First-principles data

compound & space group & method & remark & heat of formation [eV/atom] \\
\hline
Ga3Fe4Ge & #123 & optB86b-vdW & doubtful: it includes the strain energy of another functional's geometry & -0.1 \\
Cu2Pd5Sb & #139 & PBEsol & - & -0.3 \\
CdFe6Si & #166 & r2SCAN & - & 0.1 \\
Ni4CoFe3 & #12 & MACE-MPA-0 (machine-learned potential) & - & -0.1 \\
TaZrSrBaO6 & #131 & PBEsol & - & -3.2 \\
In6AgBa & #123 & PBEsol & - & -0.3 \\
NbTi5 & #191 & RPA@r²SCAN & - & 0.1 \\
AlCd4Ca5 & #123 & rev-vdW-DF2 & doubtful: it includes the strain energy of another functional's geometry & -0.4 \\